Compound; Space group; Case; Functional; Result; experiment
Cl6CrRu; R3; -; rev-vdW-DF2; "density of states N(E) averaged over approximately E_F ± 0.2 eV 0.797 states/eV per atom; spin polarization near the Fermi level 96.66 %; largest on-site spin moment 2.776 μ_B"; -
AsNaPb; P42/mmc; -; GGA-PBEsol; density of states N(E) averaged over approximately E_F ± 0.2 eV 0.281 states/eV per atom; -
FeNbO6Pb2; P4/mmm; +1.6% biaxial strain parallel to (001), zero out-of-plane strain; GGA-PBEsol; "density of states N(E) averaged over approximately E_F ± 0.2 eV 0.333 states/eV per atom; spin polarization near the Fermi level -44.44 %; largest on-site spin moment 3.204 μ_B"; unstrained PbFe0.5Nb0.5O3 (alloy, rhombohedral perovskite, R3): ordered moment = 0.8 μB (polycrystal, for Fe, 77 K, neutron diffraction)
C2NbSi; R3m; -; GGA-PBEsol; "density of states N(E) averaged over approximately E_F ± 0.2 eV 0.459 states/eV per atom; mean Fermi velocity ⟨v_F⟩ 3.417 10⁵ m/s; directionally averaged bare plasma frequency 3.823 eV; ab-plane unscreened plasma frequency 3.817 eV; Drude ħω_p (c-axis component) 3.834 eV; ⟨ρλ⟩ (orientational average) 13.87 10⁻¹⁶ Ω m²"; -
face-centered cubic caesium; -; -; PBE+D3(BJ); "density of states N(E) averaged over approximately E_F ± 0.2 eV 1.253 states/eV per atom; mean Fermi velocity ⟨v_F⟩ 5.398 10⁵ m/s; Voigt–Reuss–Hill shear modulus 0.76 GPa; Young's modulus (Voigt–Reuss–Hill average) 2.04 GPa; elastic constant C11 2.47 GPa; elastic constant C12 1.99 GPa"; Cs (bcc, Im-3m): shear modulus = 0.65 GPa, Young's modulus = 1.7 GPa (300 K, annealed)
Cu3Au-type MnPt3; -; -; r²SCAN; "density of states N(E) averaged over approximately E_F ± 0.2 eV 0.675 states/eV per atom; mean Fermi velocity ⟨v_F⟩ 4.937 10⁵ m/s; spin polarization near the Fermi level 23.04 %; largest on-site spin moment 4.003 μ_B"; ordered moment = 3.64 μB (Cu3Au type, for Mn, ordered state)
C5Hf4W; R-3m; under uniaxial strain of +1.6% in the [0001] direction; GGA-PBE; "density of states N(E) averaged over approximately E_F ± 0.2 eV 0.189 states/eV per atom; strain-induced change in total energy 4.339 meV atom⁻¹; uniaxial normal stress (compression negative) 7.458 GPa"; -
MgNiZn2; P4/mmm; -; GGA-PBE; density of states N(E) averaged over approximately E_F ± 0.2 eV 0.404 states/eV per atom; -